Computed values

At the DFT (LDA) level, m-phase HfO2 (P21/c) containing indium at 12.5% and tantalum at 12.5% of all cations (stress-free, one quasi-random Hf24In4Ta4O64 cell) (remark: not checked against measurements) shows an orientationally averaged ε∞ of 5.11. According to DFT (LDA), polar orthorhombic (Pca21) HfO2 with N on 1.56% of the anion sites and F on 1.56% of the anion sites (stress-free, Hf32O62NF cell) (remark: not checked against measurements) has an orientationally averaged ε∞ of 5.17. At the hybrid DFT (HSE06) level, polar orthorhombic HfO2 (space group Pca2_1) with 6.25% of the cations replaced by Al and 6.25% by V (stress-free, one quasi-random Hf28Al2V2O64 cell) (remark: not checked against measurements; the polar phase is strongly distorted) shows an orientationally averaged ε∞ of 4.45. At the DFT (LDA) level, tetragonal (P42/nmc) HfO2 with Y on 6.25% of the cation sites and compensating vacancies on 1.56% of the O sites (clamped to the polar phase's (001) plane at +3% biaxial strain, in its own lowest orientation, one quasi-random Hf30Y2O63 cell) (remark: not checked against measurements; the tetragonal cell is distorted, and is tetragonal only on average) shows an orientationally averaged ε∞ of 4.92. According to DFT (r2SCAN), m-phase HfO2 (P21/c) containing barium at 3.12% and niobium at 6.25% of all cations (stress-free, one quasi-random Hf29Nb2BaO64 cell) (remark: not checked against measurements) has an orientationally averaged ε∞ of 4.68. According to r2SCAN+rVV10, ZrO2 in the polar orthorhombic Pca2_1 structure with La replacing 6.25% and Si replacing 3.12% of the cations, charge-balanced by vacancies on 1.56% of the O sites (stress-free, one quasi-random Zr29La2SiO63 cell) (remark: not checked against measurements) has an orientationally averaged ε∞ of 4.94. At the DFT (r2SCAN) level, tetragonal (P42/nmc) Hf0.5Zr0.5O2 with Sn on 6.25% of the cation sites and uncompensated vacancies on 3.12% of the O sites (stress-free, one quasi-random Hf15Zr15Sn2O62 cell) (remark: not checked against measurements; the tetragonal cell is distorted, and is tetragonal only on average) shows an orientationally averaged ε∞ of 5.04. According to DFT (r2SCAN), In-doped monoclinic Hf0.5Zr0.5O2 (P21/c) with In on 12.5% of cation sites and charge-compensating vacancies on 3.12% of O sites (stress-free, one quasi-random Hf14Zr14In4O62 cell) (remark: not checked against measurements) has an orientationally averaged ε∞ of 4.59.